Task: estimate the PBEsol result for the band of the Al-C stretch of CH3 bonded to Al and Hf (mixed with the Al-O stretch of OH bonded to Al and Hf; one mode per cell) at the reacting site after the step O-H* + AlMe3 → O-AlMe2* + CH4 on hydroxylated m-HfO2(-111) surface (OH coverage: 2.3 nm⁻² terminal, 2.3 nm⁻² bridging) (1.3 nm² cell) (remark: such values missed their lab check in r2SCAN+rVV10; the product may have lower forms).
Answer: harmonic wavenumber 512 cm-1